{"compound": "InGaNSb", "space_group": "P3m1", "method": "PBE+D4", "density of states within about 0.2 eV of the Fermi energy [states/eV per atom]": 0.216}
{"compound": "hexagonal AgTiAl2", "space_group": "No. 187", "method": "AM05", "density of states within about 0.2 eV of the Fermi energy [states/eV per atom]": 0.474, "mean Fermi velocity ⟨v_F⟩ [10⁵ m/s]": 3.807}
{"compound": "cubic TmAu", "space_group": "No. 221", "method": "PBE+D3+U", "remark": "doubtful: the average over energy may be far from the value at the Fermi level itself, and can even change the other way", "density of states within about 0.2 eV of the Fermi energy [states/eV per atom]": 3.979, "mean Fermi velocity ⟨v_F⟩ [10⁵ m/s]": 1.224, "spin polarization around the Fermi energy [%]": -85.69}
{"compound": "hexagonal ordered Sn0.5Ge0.5", "space_group": "No. 186", "system": "-2.4% uniaxial strain along [0001]", "method": "PW91", "density of states within about 0.2 eV of the Fermi energy [states/eV per atom]": 0.048, "energy relative to the unstrained structure [meV per atom]": 5.555, "axial stress under uniaxial loading (tensile positive) [GPa]": -2.457}
{"compound": "monoclinic In2Sb2SeTe5", "space_group": "No. 8", "method": "LAK", "remark": "doubtful", "density of states within about 0.2 eV of the Fermi energy [states/eV per atom]": 0.095}
{"compound": "orthorhombic ordered W0.5Mo0.5", "space_group": "No. 65", "method": "LDA", "density of states within about 0.2 eV of the Fermi energy [states/eV per atom]": 0.540, "mean Fermi velocity ⟨v_F⟩ [10⁵ m/s]": 7.994}
{"compound": "tetragonal Ge2SiC", "space_group": "No. 115", "system": "-2% biaxial strain in the (001) plane", "method": "GGA-PBEsol", "density of states within about 0.2 eV of the Fermi energy [states/eV per atom]": 0.091, "energy relative to the unstrained structure [meV per atom]": 9.492, "⟨σ_∥⟩ (tension positive) [GPa]": -4.495}
{"compound": "cubic Rb", "space_group": "No. 229", "method": "revPBE", "density of states within about 0.2 eV of the Fermi energy [states/eV per atom]": 0.918, "mean Fermi velocity ⟨v_F⟩ [10⁵ m/s]": 7.457, "VRH shear modulus G [GPa]": 0.80, "Young's modulus E in the Hill approximation [GPa]": 2.16, "elastic stiffness coefficient c11 [GPa]": 2.65, "elastic stiffness coefficient c12 [GPa]": 2.23, "experiment": "shear modulus = 0.91 GPa (bcc), Young's modulus = 2.35 GPa (bcc, 300 K, annealed), C11 = 2.96 GPa (single crystal, 298 K), C12 = 2.5 GPa (bcc, 298 K)"}
{"compound": "beta-Ti", "method": "PBE+D3(BJ)-ATM+SOC", "density of states within about 0.2 eV of the Fermi energy [states/eV per atom]": 2.152, "mean Fermi velocity ⟨v_F⟩ [10⁵ m/s]": 3.094}
{"compound": "LaZn2", "space_group": "Imma", "system": "-0.8% biaxial strain in the (001) plane", "method": "r²SCAN", "density of states within about 0.2 eV of the Fermi energy [states/eV per atom]": 0.828, "energy relative to the unstrained structure [meV per atom]": 0.836, "⟨σ_∥⟩ (tension positive) [GPa]": -0.591}
{"compound": "trigonal Hf4Al2CN", "space_group": "No. 164", "system": "-0.8% biaxial strain in the (0001) plane", "method": "GGA-PBE", "density of states within about 0.2 eV of the Fermi energy [states/eV per atom]": 0.355, "energy relative to the unstrained structure [meV per atom]": 1.757, "⟨σ_∥⟩ (tension positive) [GPa]": -2.107}
{"compound": "Mo2ReS5Se", "system": "sheet, -1% uniaxial strain along a shortest lattice vector", "method": "GGA-PBE", "density of states within about 0.2 eV of the Fermi energy [states/eV per atom]": 0.461, "energy relative to the unstrained structure [meV per atom]": 1.086, "in-plane uniaxial stress (+ tensile, − compressive) [N/m]": -0.950}